Crystal, Space group, Case, Method, CBM depth below vacuum [eV]
YP3O9, P21/m, "(10-1) surface, ending in 2 O over 2 O (out of P2O2), O, 2 P (out of P2O2), PO, 2 O and 2 O, from the bulk band edges", r2SCAN, 3.5
spinel magnesium chromite (100) surface, -, "terminated by half a plane of Cr, with 2 O beneath, from the bulk band edges", r2SCAN+U, 3.6
Cu2HgSiTe3S (11-1) surface, #8, "terminated by half a plane of Hg, with Te beneath, from the bulk band edges", HSE06, 4.0
Ba3SrIrO6 (02-21) surface, #167, "O-terminated, with O, BaSrO (out of BaSrO2) and O beneath, from the bulk band edges", r2SCAN, 2.8